First-principles data

## caoxite (CaC2O4·3H2O)
r²SCAN and r²SCAN+rVV10 results
ε_∞: 2.35
ionic part of the relative permittivity: 2.64
real part of the refractive index: 1.53
refractive index anisotropy (Δn): 0.078
below-gap reflectance: 0.044
α_e: 11.4 Å³ per formula unit

## Na2Ho2B2TeO10 [P21/c, #14]
HSE06 results
ε_∞: 3.06
real part of the refractive index: 1.75
refractive index anisotropy (Δn): 0.022
below-gap reflectance: 0.074
α_e: 19.7 Å³ per formula unit